1. Ti2IrAg [P4/mmm]: HSE06 volume 15.8 Å³ per atom